Task: estimate the transition-state theory on optB88-vdW//r²SCAN+rVV10 result for the reaction MoCl5 → MoCl4* + Cl* at a full inhibitor layer of acetylacetone (enol) (bound by Hacac + OH* → C5H7O2* + H2O; 2.0 per nm²), less one molecule per cell, on amorphous TiO2 with 4.1 OH per nm² (1.46 nm² cell, gas at 10 Pa) (remark: not checked against measurements; from a constrained structure, not a true saddle; one patch of a glass that a learned potential made; the product can fall back, so it assumes a further step that takes 1 s; the true top may be higher; with estimated vibrations).
Answer: log10 of the net rate per site in s⁻¹ at 250 °C, for this reaction in the absence of competing ones -0.2, log10 of the net rate per site in s⁻¹ at 400 °C, for this reaction in the absence of competing ones -3.3 and log10 of the net rate per site in s⁻¹ at 550 °C, for this reaction in the absence of competing ones -5.3

Task: estimate the optB88-vdW//r²SCAN+rVV10 result for butylsilane adsorbed on bare Cu(111) surface (supercell area of 0.88 nm²) (remark: not checked against measurements).
Answer: energy of molecular adsorption, with negative values meaning bound -0.47 eV